formula & symmetry & system & method & vacuum work function [eV] \\
\hline
W2ZrHfC4 & C2/m & (010) slab, d_slab = 6.3 Å & r2SCAN & 3.69 \\
Al5Rh6Mn & Cmmm & (010) slab, d_slab = 18.9 Å & r2SCAN & 4.86 \\